Computed values

crystal	space group	functional	result
PbCa6O8	Fm-3m	r2SCAN shifted to the HSE06 gap	direct absorption onset at α = 10 μm⁻¹ 4.56 eV; direct absorption coefficient at 589 nm 0.00 per μm; ideal solar conversion efficiency of a 0.5 micron thick PV cell without phonon-assisted absorption 0.7 %
Sn2MnSbO8	Cmmm	r2SCAN+U shifted to the HSE06 gap	refractive index for 589 nm light polarised parallel to the a-axis 2.09; refractive index n along [010] at λ = 589 nm 1.98; refractive index along the c axis at 589 nm 2.07
Ag2ZnNiF6	P-1	r2SCAN+U	mean atomic volume 12.3 Å^3/atom
Y2Rh3CuSi4	P-4m2	DFT (r2SCAN)	closest Rh–Si contact distance 2.37 Å; closest Cu–Si contact distance 2.42 Å; closest Y–Rh contact distance 3.11 Å
Zr2HfSc6	C2/m	DFT (r2SCAN)	elastic tensor component C11 113 GPa; elastic tensor component C12 38.0 GPa; elastic tensor component C13 35.3 GPa; elastic tensor component C22 123 GPa; elastic tensor component C23 47.7 GPa; elastic tensor component C33 125 GPa
FeMnNpU	F-43m	DFT (r2SCAN)	interband contribution to ε2 at 0.5 eV 75; interband contribution to ε2 at 0.75 eV 54; interband contribution to ε2 at 1 eV 41; interband contribution to ε2 at 1.25 eV 46; interband contribution to ε2 at 1.5 eV 55; interband contribution to ε2 at 2 eV 47
RbPO3	Cmcm	DFT (r2SCAN)	density-of-states mass of conduction electrons 0.53 m_e; effective density of states at the conduction band edge at 300 K 9.8e+18 per cm³; gap to the next-higher conduction band 2.12 eV; effective mass of holes 4.5 m_e; density of states effective mass of holes 4.9 m_e; effective density of states at the valence band edge at 300 K 2.7e+20 per cm³
YRh2Sb	P21/m	DFT (r2SCAN)	volume-specific absorption cross-section σ_abs/V of a small sphere in H₂O (400–700 nm) 15 μm²/μm³; volume-specific absorption cross-section σ_abs/V of a small sphere in H₂O (700–1350 nm) 6.5 μm²/μm³
Cs2MgZnP2	Ibam	r2SCAN+rVV10	energy above hull (E_hull) 15 meV atom⁻¹; cohesion energy 2.69 eV/atom; density 4.27 g/cm^3
InHg2Zr	P4/mmm	DFT (r2SCAN)	plasma frequency 4.62 eV; root mean square (RMS) electron velocity on the Fermi surface 7.01 ×10⁵ m/s; electrical resistivity times electron MFP 17.4 ×10⁻¹⁶ Ω m²; ħω_p,min 4.32 eV; plasma frequency along the direction where it is highest 4.76 eV; best-axis ρλ 16.2 ×10⁻¹⁶ Ω m²
RbIF6	R-3	DFT (r2SCAN)	me* 3.80 m_e
AlGaFe6	P4/mmm	DFT (r2SCAN)	perceptual lightness L* 84; CIE a* 2; color parameter b* 8; metric chroma C*ab 8
Zr3C2N	C2/c	DFT (r2SCAN)	bulk elastic modulus 242 GPa
GaIrRhTi	I-4m2	DFT (r2SCAN)	closest Rh–Ga contact distance 2.66 Å; closest Ti–Ir contact distance 2.66 Å; closest Ti–Rh contact distance 2.66 Å
InZnMg2	I4/mmm	DFT (r2SCAN)	interband contribution to ε2 at 3 eV 6.3; interband contribution to ε2 at 5 eV 1.4
Ag5Au4Al2	P2/m	DFT (r2SCAN)	mean net atomic charge of Ag from Bader analysis 0.08 e; mean net atomic charge of Au from Bader analysis -1.03 e; mean net atomic charge of Al from Bader analysis 1.86 e
marcasite-type NiAs2	-	DFT (r2SCAN)	bare Drude plasma energy 4.14 eV; smallest principal Drude plasma energy ħω_p 3.75 eV; lowest bulk plasmon energy 20.63 eV; solar absorptivity of the opaque material 43 %; visible light transmittance of a 10 nm film 13 %; energy width ΔE of the hyperbolic window 0.00 eV
Mn2O5P	P-1	r2SCAN+U	hole effective mass along a direction 12° from [1−10] 2.1 m_e; hole effective mass along a direction 25° from [111] 4.4 m_e; hole effective mass along a direction 15° from [10−1] 18 m_e
In5Br4Cl	R-3m	r2SCAN+rVV10	formation energy -0.71 eV/atom
AlRu4Ti3	I4/mmm	DFT (r2SCAN)	average Bader volume of Ti 9.0 Å³; average Bader volume of Ru 20.0 Å³; average Bader volume of Al 6.0 Å³
BiAu2Cs4Sb	Amm2	r2SCAN+rVV10	electron m* (∥ c) 0.44 m_e; electron effective mass along the a axis 0.86 m_e; effective electron mass in the b direction 1.4 m_e
Al2CuMo	Cmmm	DFT (r2SCAN)	formation energy -0.19 eV/atom
NaBa3SbO6	R-3c	DFT (r2SCAN)	mean net atomic charge of Na from Bader analysis 0.86 e; mean net atomic charge of Ba from Bader analysis 1.56 e; mean net atomic charge of Sb from Bader analysis 2.91 e; mean net atomic charge of O from Bader analysis -1.41 e
InCuF5	C2/c	hybrid DFT (HSE06)	theoretical lowest direct bandgap 4.96 eV
AgIr3Sc4	P4/mmm	DFT (r2SCAN)	interband contribution to ε2 at 0.5 eV 62; interband contribution to ε2 at 0.75 eV 53; interband contribution to ε2 at 1 eV 61; interband contribution to ε2 at 1.25 eV 39; interband contribution to ε2 at 1.5 eV 24; interband contribution to ε2 at 2 eV 12
PtRhNiCr	Pmmm	DFT (r2SCAN)	volume-specific absorption cross-section σ_abs/V of a small sphere in H₂O (400–700 nm) 8.7 μm²/μm³; volume-specific absorption cross-section σ_abs/V of a small sphere in H₂O (700–1350 nm) 3.9 μm²/μm³
UAsSe	P4/nmm	DFT (r2SCAN)	interband contribution to ε2 at 3 eV 9.0; interband contribution to ε2 at 5 eV 10
RhCo3	Pmm2	DFT (r2SCAN)	volume-specific absorption cross-section σ_abs/V of a small sphere in H₂O (400–700 nm) 10 μm²/μm³; volume-specific absorption cross-section σ_abs/V of a small sphere in H₂O (700–1350 nm) 3.3 μm²/μm³
La4SnPTe2	P2/m	r2SCAN+rVV10	Te-5p N(EF) per eV per Te atom 0.058
Ca2MnO3	Immm	r2SCAN+U	bulk elastic modulus 128 GPa
guyanaite (CrO2H)	Pmn21	r2SCAN+U shifted to the HSE06 gap	direct absorption onset at α = 1 μm⁻¹ 4.59 eV; theoretical absorption onset relative to the band gap 0.24 eV; direct absorption onset at α = 10 μm⁻¹ 4.87 eV; direct absorption coefficient at 589 nm 0.00 per μm; ideal solar conversion efficiency of a 0.5 micron thick PV cell without phonon-assisted absorption 0.0 %
Pt3Ta5	Cmmm	DFT (r2SCAN)	interband contribution to ε2 at 3 eV 14; interband contribution to ε2 at 5 eV 12